First-principles data

Calculations on a Ga atom (bonded to 4 O; 3.10 Å from the defect) at an O vacancy holding two H (charge +2; as one H on metal and a hydroxyl; the missing O was bonded to 2 Ga and 1 Zn; nearest metals Ga at 1.7 Å, Zn at 2.0 Å, Ga at 2.5 Å, Zn at 2.9 Å and Ga at 3.1 Å) in non-crystalline Ga-Zn oxide of metal composition Ga:Zn = 2:1 with r2SCAN meta-GGA (remark: such values missed their lab check; a learned potential made the glass; includes a lasting rearrangement of the glass) yield a C_Q (e²qQ/h) of ⁷¹Ga of 11.1 MHz and an electric field gradient asymmetry parameter of 0.80.
Calculations on F on O's site next to Zn on Al's site in α-Al2O3 [R-3c] (charge -1, spin 1/2, about C1 symmetry, nucleus: Al with 5 O at 1.81 to 2.02 Å and 1 F at 2.10 Å, 2.84 Å from the atom with the most spin) with HSE06 hybrid DFT (remark: this charge is never the stable one) yield a ²⁷Al C_Q of -5.99 MHz, an asymmetry parameter η of 0.66, a net unpaired spin inside the atomic Voronoi polyhedron of 0.034 electrons, a net s-electron spin within the atom's projector augmented-wave sphere of 0.006 electrons, an integrated p spin density inside the atomic PAW sphere of 0.006 electrons and a N_d↑ − N_d↓ in the atom's PAW sphere of 0.003 electrons.
Calculations on Mg on Zr's site next to Ti on Zr's site in monoclinic ZrO2 [P21/c] (charge -1, spin 1/2, about C1 symmetry, nucleus: Mg with 6 O at 2.10 to 2.27 Å, part of the defect, 2.17 Å from the atom with the most spin) with HSE06 hybrid DFT (remark: this charge is never the stable one) yield a ²⁵Mg nuclear quadrupole coupling constant of -6.19 MHz, an asymmetry parameter η of 0.64, a net unpaired spin inside the atomic Voronoi polyhedron of -0.003 electrons, a net s-electron spin within the atom's projector augmented-wave sphere of -0.001 electrons and an integrated p spin density inside the atomic PAW sphere of -0.001 electrons.
Calculations on a Zn atom (neighbours O at 1.93, 1.98, 2.02 and 2.04 Å; nearest metal Zn at 2.91 Å; 2.23 Å from the defect) at interstitial H (charge +1; as a hydroxyl; nearest metals Zn at 2.2 Å, Zn at 2.5 Å, In at 2.7 Å, In at 2.8 Å and Zn at 2.8 Å) in non-crystalline In-Zn oxide of metal composition In:Zn = 1:3 with LAK ΔSCF on r²SCAN geometries (remark: not checked against measurements; a learned potential made the glass; without the cell's charged background, about 0.2 eV higher per unit of positive charge) yield a Zn 2p core-level binding energy shift relative to the Zn average in the defect-free film of 0.31 eV.
With ωB97M-V/SMD//B3LYP-D4, we obtain for the second transition state in the aqueous cleavage of the Si-O bond of Si(CH3)2-O in the ring Si(CH3)2O(SiH2O) (a cluster model of a low-k organosilicate) by water (3 further explicit waters, in pure water, associative path; at this point: Si-O breaks) a Wiberg bond order between the central Si and the leaving O of 0.20, an intrinsic atomic orbital (IAO) charge on the Si center of 1.66 e and an IAO charge on the leaving O of -1.16 e.
With HSE06 ΔSCF, we obtain for an O atom (bonded to 2 Si at 1.62 to 1.63 Å with an angle of 122°; 5.1 Å from the defect's centre; 4.5 Å into the amorphous Si4O5N2 from the other interface) at an O vacancy with added 2 F (charge 0; 1.5 Å into the amorphous Si4O5N2 from the interface) in a stack of Si₄O₅N₂/Si(001) stack (remark: atoms' shifts narrowly missed their lab check; one small model of the interface) an O 1s binding energy shift with respect to the same atom without the defect of -0.21 eV.
Calculations on heavily zinc-doped BAs (F-43m, 1.1×10²¹ dopant atoms/cm³ on 3.12% of the boron sites) (neutral dopants on a regular lattice, r2SCAN cell of the dopant-free crystal, SOC off) with r2SCAN meta-GGA (remark: the same calculation in HSE06 missed its lab check) yield a m*_h,opt of 0.364 m_e and a bare plasma frequency ω_p of 2.08 eV.
With DD-RSH-CAM, we obtain for copper on the titanium site (Cu(Ti)) in rutile TiO₂ a nearest-neighbor Cu-O distance (charge state +1) of 1.94 angstrom and a magnitude of the Cu displacement from its lattice site for defect charge +1 of 0.28 angstrom.
With r²SCAN+rVV10, we obtain for a vacuum-separated Hf₀.₅Zr₀.₅O₂ (001) slab containing 6 cation layers and constructed from the monoclinic structure (space group P21/c) (Hf and Zr in alternate planes, 2×1 cell, bare, doped with 2 Sm for Hf and 1 O vacancy per 53 Å² cell, dopants in the middle layers) (remark: not checked against measurements) a mean Sm ECoN of 6.75, an average nearest-neighbor bond length of Sm of 2.365 angstrom, an average q_Bader(Sm) of 2.16 e, a smallest samarium–samarium spacing of 4.86 angstrom, a distance from the O vacancy to the nearest Sm atom of 2.14 angstrom and an average bond vector change in regions remote from the dopants of 0.15 angstrom.
With RPBE//r²SCAN+rVV10, we obtain for the etch step (*NH)(*O)SiF2 + HF(g) → (*NH)SiF3 + *OH (HF breaking the Si-O back bond, with a neighbouring group of the surface as the proton's relay; once the site has reacted with 1 HF) on amorphous Si2N2O with 1.7 NH2, 3.4 OH and 3.4 NH per nm² (at the Si that starts bonded to F at 1.58, F at 1.60, O at 1.62 and N at 1.68 Å, whose 1.62 Å bond breaks, 1.18 nm² cell) (remark: not checked against measurements; its edge-sharing tetrahedra may be unusually reactive; one patch of a glass that a learned potential made; one site of one small amorphous model; the surface is metastable, as it has a lower form) an E_rxn (product minus isolated reactants) of 0.14 eV.
With collision-limit rate theory on PW6B95-D3(BJ)//ωB97X-D3(BJ), we obtain for the gas-phase ligand exchange In(CH3)3 + Al(N(CH3)2)3 → In(N(CH3)2)(CH3)2 + Al(N(CH3)2)2(CH3) (remark: not checked against measurements; no saddle was found, and the real rate may be far lower; the pair may be trapped as a complex) an upper bound on log10(k_∞/cm³ molecule⁻¹ s⁻¹) at 100 °C of -14.4, an upper bound on log10(k_∞/cm³ molecule⁻¹ s⁻¹) at 200 °C of -13.2, an upper bound on log10(k_∞/cm³ molecule⁻¹ s⁻¹) at 300 °C of -12.5 and an upper bound on log10(k_∞/cm³ molecule⁻¹ s⁻¹) at 400 °C of -11.9.
With DFT (PBEsol), we obtain for perovskite BaTiO₃ with 1 Zn substituting for Ti and 1 O vacancy per 8 formula units (lowest arrangement found, stress-free, space group Cm) (remark: not checked against measurements) a lowest optical phonon frequency at q = 0 (39-atom cell, no non-analytic correction) of 92 cm⁻¹ and an ω_max(Γ) (optical modes, 39-atom cell, no LO-TO splitting) of 834 cm⁻¹.
Calculations on the lithium interstitial (Liᵢ) in tetragonal TiBaO₃ (in the growth that favours it most, with chemical potentials relative to the elements of -0.43 eV for Li) with r²SCAN with HSE06 band edges (remark: the perfect host is probably unstable at 0 K; a lower state may be missing; not checked against measurements) yield a defect formation energy of the +1 charge state for E_F at the valence band edge of -2.23 eV and a midgap formation energy of -0.58 eV.
With harmonic transition-state theory on r²SCAN+rVV10//rev-vdW-DF2, we obtain for the reaction Rh(CH2CHCHCH2)(Cp)* + O* → Rh(CH2CHCHCH2)* + cyclo[CH(O)CHCHCHCH]* on Rh(211) (remark: the same calculation in rev-vdW-DF2 missed its lab check on barriers; the path may rise further; a much lower path may exist; only an estimate, as no saddle converged; the slab's lower magnetic state isn't used) a log₁₀(k_1/s⁻¹), forward step, per site with θ = 1 for each adsorbed reactant, T = 200 °C of -17.1, a log₁₀(k_1/s⁻¹), forward step, per site with θ = 1 for each adsorbed reactant, T = 300 °C of -12.1, a log₁₀(k_1/s⁻¹), forward step, per site with θ = 1 for each adsorbed reactant, T = 400 °C of -8.6 and a log10(k_rev/s⁻¹) at 300 °C, per site at unit coverages of -13.0.
Calculations on a shorted capacitor of tetragonal (P4mm) BaTiO3 (001) between Ru(0001) electrodes (11 cation planes thick, ending in BaO, hcp Ru strained to fit the film, single domain) with PBEsol on r²SCAN+rVV10 geometries (remark: the same calculation in HSE06 missed its lab check; an interface reacted) yield an electron SBH at the interface on the tail side of the polarization vector of 0.44 eV, an electron Schottky barrier height with polarization pointing toward the interface of 0.58 eV, a p-type Schottky barrier with polarisation pointing away from the interface of 1.39 eV and a hole Schottky barrier height with polarization pointing toward the interface of 1.24 eV.
Calculations on wurtzite Al₀.₆₆₇Lu₀.₃₃₃N, 180° domain wall, (112̄0) wall plane (the armchair inversion boundary, one random arrangement of 240 sites) with HSE06 on r²SCAN+rVV10 geometries (remark: not checked against measurements) yield a domain wall formation energy (DWE) of 224 mJ/m² and a mean E_b for domain wall motion by one step, wall kept flat of 169 mJ/m².
Calculations on 1T-SnS₂ monolayer, free-standing, with one top-side S point vacancy and one Ru atom (at its deepest site) with r²SCAN+rVV10 (remark: a lower state that displaces an atom of the sheet isn't counted) yield a h above the central plane of the sheet of -0.93 angstrom, a Ru Bader charge of 0.21 e, a site-projected moment of Ru (Hirshfeld scheme) of 0.94 Bohr magnetons and a total magnetization of 2 Bohr magnetons.
Calculations on Hf on Al's site next to Li on Al's site in wurtzite AlN [P63mc] (charge 0, spin 1/2, about C1 symmetry, nucleus: Al with 4 N at 1.87 to 1.89 Å, 1.89 Å from the atom with the most spin, the lower in isotropic coupling's size of 2 such) with DD-PBE0 on HSE06 geometries (remark: the isotropic part lacks core polarization) yield a ²⁷Al isotropic hyperfine coupling constant of -27.5 MHz and a ²⁷Al dipolar hyperfine coupling b (A_∥ = a_iso + 2b) of 1.15 MHz.
Calculations on aluminum on the silicon site next to oxygen on the carbon site (Al(Si)–O(C)) in 4H-SiC [P6₃mc] (4H polytype, charge 0, spin 1/2, on the hexagonal site of C and the quasi-cubic site of Si, about C1 symmetry, nucleus: Si with 3 C at 1.85 to 1.86 Å, with the most spin) with DD-PBE0 on HSE06 geometries yield a net unpaired spin inside the atomic Voronoi polyhedron of 0.431 electrons.
Calculations on an unsupported Ø 0.94 nm nanowire with [111] axial orientation, made of OsSi [Pm3̄m] (28 atoms per repeat, as Os14Si14) with r2SCAN meta-GGA (remark: this method missed its lab check on elements' work functions) yield a work function of 4.92 eV.
Calculations on gaseous TiCl(OH)2 (name: chlorodihydroxotitanium) with binary-encounter-Bethe (BEB) theory on G0W0 levels//ωB97X-D3(BJ) (remark: not checked against measurements) yield a 70 eV total electron ionisation (EI) cross-section of 11.3 Å², a 100 eV total electron ionisation (EI) cross-section of 11.2 Å², a 200 eV total electron ionisation (EI) cross-section of 9.23 Å², a 500 eV total electron ionisation (EI) cross-section of 5.60 Å² and a 1000 eV total electron ionisation (EI) cross-section of 3.44 Å².
With r2SCAN meta-GGA, we obtain for an In atom (bonded to 6 O; 3.33 Å from the defect) at an O vacancy with one H 3.5 Å away (charge -1; as H on metal; the missing O was bonded to 1 Ga and 3 Zn; the metals nearest to the vacant site are Zn at 1.5 Å, Ga at 1.7 Å, Zn at 2.0 Å, In at 3.3 Å and Ga at 3.5 Å) in amorphous oxide with a metal composition of In:Ga:Zn = 3:2:1 (remark: not checked against measurements; a learned potential made the glass; metals trap two of the electrons, and in HSE06 such forms are almost never as stable as charge +1; without the cell's charged background, about 0.2 eV higher per unit of positive charge; with the core hole its sign may differ) an initial-state In 1s core-level shift (CLS) from the mean In binding energy in the defect-free film of 0.24 eV and a ΔE_B(In 1s, initial state) with respect to the same site in the defect-free cell of 0.22 eV.
With r²SCAN-D4//ωB97X-D3(BJ), we obtain for the pre-reaction complex of the gas-phase protolysis W(OH)Cl₅ + H₂O → W(OH)₂Cl₄ + HCl (singlet) (remark: not checked against measurements) a H − H(separated reactants) at 298 K of -56.1 kJ/mol.
With B2GP-PLYP-D3(BJ)//ωB97X-D3(BJ), we obtain for the gas-phase dissociative ionization e⁻ + BH(iPr)2 → BH(iPr)⁺ (rearranged) + iPr + 2 e⁻ (remark: not checked against measurements) a thermochemical reaction threshold ΔE(0 K) of 10.67 eV.
Calculations on N₂ adsorbed on the Si-terminated (112) surface of tetragonal WSi₂ precovered with Si at 14.5 nm⁻² (1.24 nm² cell) with RPBE//rev-vdW-DF2 (remark: the same calculation in rev-vdW-DF2 missed its lab check on clean surfaces; the surface itself rearranges; the layer rearranges into a lower form than its reference; an adsorbed state may be short-lived; the search may have missed a lower arrangement of the layer) yield a binding energy to the surface (negative if bound) of -0.16 eV and a coverage-induced change in adsorption energy from the clean surface (positive if weaker) of -0.22 eV.
Calculations on an arsenic-on-gallium antisite defect next to the hydrogen interstitial (As(Ga)–Hᵢ) in zinc-blende GaAs [F4̄3m] (charge 0, spin 1/2, about C3v symmetry, nucleus: Ga with 4 As at 2.44 to 2.46 Å and 1 H at 2.62 Å, 2.46 Å from the atom with the most spin, mean of 3 alike) with HSE06 hybrid DFT (remark: this charge is never the stable one; the isotropic part lacks core polarization) yield a ⁶⁹Ga principal hyperfine coupling constant (smallest in magnitude) of -24.8 MHz, a ⁶⁹Ga A-tensor eigenvalue of intermediate magnitude of -25.4 MHz and a ⁶⁹Ga A-tensor eigenvalue of largest magnitude of -26.5 MHz.
With RPBE on rescaled r²SCAN geometries, we obtain for C trapped at a vacancy of Ti in Ti2AlN [P63/mmc] (C next to 3 Al and 3 Ti, including the vacancy's formation, C taken from CH4 with release of H2, removed Ti referred to the pure element) (remark: not checked against measurements; a site further from the vacancy may bind it more) a dissolution energy neglecting zero-point vibrations of 5.81 eV and a heat of solution with the ZPE correction calculated in r2SCAN of 5.26 eV.
With PBEsol ΔSCF on r²SCAN+rVV10 geometries, we obtain for a C atom (in C4H10GaO; bonded to 2 H, C and Ga) of the adsorbed product of the step O-GaEt2* + N2O → O-GaEt(OEt)* + N2 (earlier: GaEt3 binds at O-H and loses Et as C2H6) on hydroxylated β-Ga2O3(010), with 5.8 terminal OH and 5.8 bridging OH per nm² (coverage 0.73 per nm²) (remark: its lab check passed, but had no case like this; the product may have lower forms) a BE(C 1s) relative to E_vac of the surface prior to adsorption (single-line experimental calibration) of 289.70 eV.
With r2SCAN meta-GGA, we obtain for P42/nmc tetragonal ZrO₂, Eu on 12.5% of cation sites, compensating O vacancies on 3.12% of O sites (stress-free, one quasi-random Zr28Eu4O62 cell) (remark: not checked against measurements; 4f levels left out) a theoretical bandgap energy (counting any defect levels) of 4.41 eV.
Calculations on tetragonal (P42/nmc) Hf0.5Zr0.5O2 with Al on 6.25% of the cation sites and Cl on 3.12% of the anion sites (stress-free, one quasi-random Hf15Zr15Al2O62Cl2 cell) with r²SCAN+rVV10 yield an Al effective coordination number of 4.0, an average length of bonds to Al of 1.803 angstrom, a Hf effective coordination number of 6.2, an average length of bonds to Hf of 2.126 angstrom, a Zr effective coordination number of 6.4 and an average length of bonds to Zr of 2.142 angstrom.
Calculations on atomic site-swapping disorder in AlCo [Pm3̄m] (long-range order parameter 0.00, where 1 is ordered and 0 random, begun with parallel moments) with DFT (PBEsol) (remark: the lattice partly rebuilt itself on relaxing; a cell changed shape, which a film might not allow) yield an rms displacement u_rms of atoms from their lattice sites of 0.46 angstrom and a maximum principal strain of any cell against the equal-volume ideal crystal, uncertainty up to 2 percentage points of 10.9 %.
Calculations on Sn substituting for Ti at the (113) twin boundary in C54 TiSi2 (one solute atom per 0.72 nm², with a the shortest axis and c the longest) with DFT (PBEsol) (remark: not checked against measurements; the fracture surfaces are metastable) yield a Δ(2γ_int) per solute atom in the Rice-Wang model, solute at its most stable site on either fracture surface (negative = embrittling) of -2.51 eV.